Formula & Space group & Case & Theory & Remark & Electron affinity [eV] \\
\hline
KSrRhH6 & F-43m & (110) surface, 10.8 Å film & GGA-PBEsol & - & 2.22 \\
Mg$_{2}$Cd$_{3}$Se$_{2}$Te$_{3}$(010) surface & #44 & 4.5 Å film & HSE06 hybrid DFT & - & 3.36 \\
AuInTe2 & I-42m & (001) surface, 13.8 Å film & optPBE-vdW & - & 4.47 \\
InAl3Sb4 & R3m & (11-20) surface, 4.4 Å film & HSE06 hybrid DFT & - & 3.49 \\
ordered Ba$_{0.8}$Ca$_{0.2}$F$_{2}$(100) surface & #87 & 9.5 Å film & DFT-LDA & - & 0.48 \\
Rb$_{2}$PdH$_{4}$(100) surface & #139 & 12.0 Å film & SOGGA & - & 1.98 \\
InAl$_{2}$AsSb$_{2}$(100) surface & #44 & 10.8 Å film & HISS+SOC & - & 4.10 \\
ZnAlPS(11$\bar{2}$0) surface & #160 & 5.7 Å film & HISS & - & 4.18 \\
ordered MoSe$_{0.5}$Te$_{1.5}$ & #8 & sheet, 1 layer & DFT-LDA & doubtful & 4.25 \\
Ga5N2P2As & Imm2 & (100) surface, 5.5 Å film & GAM & - & 4.44 \\
ordered Mg$_{0.4}$Cd$_{0.6}$S(11$\bar{2}$0) surface & #166 & 7.5 Å film & r²SCAN+D4 & - & 4.23 \\
ZrHgS$_{2}$(11$\bar{2}$0) surface & #166 & 3.6 Å film & GGA-PBEsol & - & 4.87 \\